First-principles data

DFT-r2SCAN gives BaAu2Al3 (Cmcm) a mean Bader charge (Ba) of 1.17 e, a mean Bader charge (Au) of -2.19 e and a mean Bader charge (Al) of 1.07 e.

r2SCAN+rVV10 gives Tl2Hg2PdCl8 (C2/m) a mean Bader charge (Tl) of 0.78 e, a mean Bader charge (Hg) of 0.90 e, a mean Bader charge (Pd) of 0.67 e and a mean Bader charge (Cl) of -0.50 e.

DFT-r2SCAN predicts that Y6Ga2S3 (C2/m) has a mean Bader charge (Y) of 1.53 e, a mean Bader charge (Ga) of -2.11 e and a mean Bader charge (S) of -1.66 e.

r2SCAN+rVV10 gives SrCa2YSe4 (P2/m) a mean Bader charge (Sr) of 1.43 e, a mean Bader charge (Ca) of 1.46 e, a mean Bader charge (Y) of 1.82 e and a mean Bader charge (Se) of -1.54 e.

DFT-r2SCAN predicts that cubic ZrFe4Ir intermetallic (F-43m, cubic) has a mean Bader charge (Zr) of 1.65 e, a mean Bader charge (Fe) of -0.09 e and a mean Bader charge (Ir) of -1.31 e.

r2SCAN+U predicts that Ag6CuF8 (C2/m) has a mean Bader charge (Ag) of 0.76 e, a mean Bader charge (Cu) of 1.39 e and a mean Bader charge (F) of -0.74 e.

r2SCAN+rVV10 gives tetragonal Sr8Bi5I (strontium bismuth iodide) (I-4, tetragonal) a mean Bader charge (Sr) of 1.37 e, a mean Bader charge (Bi) of -2.00 e and a mean Bader charge (I) of -0.94 e.

r2SCAN+rVV10 gives monoclinic Ba3PTe (P2_1/m, monoclinic) a mean Bader charge (Ba) of 1.14 e, a mean Bader charge (P) of -1.92 e and a mean Bader charge (Te) of -1.50 e.

DFT-r2SCAN gives monoclinic K2Zr6O13 (potassium zirconium oxide) (C2/m, monoclinic) a mean Bader charge (K) of 0.88 e, a mean Bader charge (Zr) of 2.64 e and a mean Bader charge (O) of -1.35 e.

DFT-r2SCAN gives trigonal Tl2WO4 (thallium tungsten oxide) (P-3m1, trigonal) a mean Bader charge (Tl) of 0.82 e, a mean Bader charge (W) of 2.88 e and a mean Bader charge (O) of -1.13 e.

DFT-r2SCAN predicts that Sr2Ir4Ge3As (P-4m2) has a mean Bader charge (Sr) of 1.41 e, a mean Bader charge (Ir) of -0.94 e, a mean Bader charge (Ge) of 0.32 e and a mean Bader charge (As) of -0.02 e.

DFT-r2SCAN predicts that tetragonal BaPdGaGe2 (barium palladium gallium germanide) (I-4m2, tetragonal) has a mean Bader charge (Ba) of 1.23 e, a mean Bader charge (Pd) of -0.59 e, a mean Bader charge (Ga) of 0.17 e and a mean Bader charge (Ge) of -0.41 e.

DFT-r2SCAN gives CaFeB14 (Imma) a mean Bader charge (Ca) of 1.44 e, a mean Bader charge (Fe) of 0.91 e and a mean Bader charge (B) of -0.17 e.

DFT-r2SCAN predicts that tetragonal NbNi9In2 intermetallic (P4/mmm, tetragonal) has a mean Bader charge (Nb) of 1.28 e, a mean Bader charge (Ni) of -0.26 e and a mean Bader charge (In) of 0.54 e.

DFT-r2SCAN predicts that rhombohedral CoCu intermetallic (R-3m, rhombohedral) has a mean Bader charge (Co) of 0.03 e and a mean Bader charge (Cu) of -0.03 e.

r2SCAN+U gives Ba2PuO5(OH) (P1) a mean Bader charge (Ba) of 1.64 e, a mean Bader charge (Pu) of 2.68 e, a mean Bader charge (O) of -1.09 e and a mean Bader charge (H) of 0.59 e.

DFT-r2SCAN predicts that TiCrAs (Pnma) has a mean Bader charge (Ti) of 1.26 e, a mean Bader charge (Cr) of 0.41 e and a mean Bader charge (As) of -1.67 e.

r2SCAN+rVV10 predicts that Na2ScPuTe4 (P2/m) has a mean Bader charge (Na) of 0.85 e, a mean Bader charge (Sc) of 1.72 e, a mean Bader charge (Pu) of 1.59 e and a mean Bader charge (Te) of -1.26 e.

r2SCAN+U predicts that A-site-ordered perovskite BaLaCo2O6 (P4/mmm, tetragonal) has a mean Bader charge (Ba) of 1.58 e, a mean Bader charge (La) of 2.19 e, a mean Bader charge (Co) of 1.73 e and a mean Bader charge (O) of -1.21 e.

DFT-r2SCAN predicts that tetragonal Ni5Ga2Si (nickel gallium silicide) (I4/mmm, tetragonal) has a mean Bader charge (Ni) of -0.19 e, a mean Bader charge (Ga) of 0.29 e and a mean Bader charge (Si) of 0.38 e.

DFT-r2SCAN gives Cu2GeSiAs4 (I-4) a mean Bader charge (Cu) of 0.23 e, a mean Bader charge (Ge) of 0.46 e, a mean Bader charge (Si) of 1.12 e and a mean Bader charge (As) of -0.51 e.

DFT-r2SCAN predicts that monoclinic SiP2O7 (P2_1/c, monoclinic) has a mean Bader charge (Si) of 3.39 e, a mean Bader charge (P) of 3.95 e and a mean Bader charge (O) of -1.61 e.

DFT-r2SCAN predicts that Cd3(SeO3)2(SeO4) (P21) has a mean Bader charge (Cd) of 1.42 e, a mean Bader charge (Se) of 2.39 e and a mean Bader charge (O) of -1.15 e.

DFT-r2SCAN gives orthorhombic V12PtGe3 (vanadium platinum germanide) (Pmmm, orthorhombic) a mean Bader charge (V) of 0.54 e, a mean Bader charge (Pt) of -2.31 e and a mean Bader charge (Ge) of -1.40 e.

DFT-r2SCAN predicts that cubic Ba2ZnH6 (barium zinc hydride) (Fm-3m, cubic) has a mean Bader charge (Ba) of 1.41 e, a mean Bader charge (Zn) of 0.74 e and a mean Bader charge (H) of -0.59 e.

r2SCAN+rVV10 predicts that monoclinic Cs2SrThSe4 (cesium strontium thorium selenide) (P2/m, monoclinic) has a mean Bader charge (Cs) of 0.78 e, a mean Bader charge (Sr) of 1.51 e, a mean Bader charge (Th) of 2.26 e and a mean Bader charge (Se) of -1.33 e.

DFT-r2SCAN gives trigonal W2N3 (tungsten nitride) (P3_1, trigonal) a mean Bader charge (W) of 2.07 e and a mean Bader charge (N) of -1.38 e.

DFT-r2SCAN predicts that Li3Mg2IrO6 (C2/m) has a mean Bader charge (Li) of 0.91 e, a mean Bader charge (Mg) of 1.74 e, a mean Bader charge (Ir) of 1.94 e and a mean Bader charge (O) of -1.36 e.

DFT-r2SCAN gives monoclinic CsMn(SeO4)2 (C2/m, monoclinic) a mean Bader charge (Cs) of 0.93 e, a mean Bader charge (Mn) of 1.93 e, a mean Bader charge (Se) of 2.97 e and a mean Bader charge (O) of -1.10 e.

DFT-r2SCAN gives orthorhombic Bi(TeO3)F (Pca2_1, orthorhombic) a mean Bader charge (Bi) of 2.13 e, a mean Bader charge (Te) of 2.37 e, a mean Bader charge (O) of -1.24 e and a mean Bader charge (F) of -0.79 e.

DFT-r2SCAN gives RhIrAl4 (C2/m) a mean Bader charge (Rh) of -3.09 e, a mean Bader charge (Ir) of -4.08 e and a mean Bader charge (Al) of 1.79 e.

r2SCAN+rVV10 predicts that KOs2O8 (P-1) has a mean Bader charge (K) of 0.91 e, a mean Bader charge (Os) of 2.72 e and a mean Bader charge (O) of -0.79 e.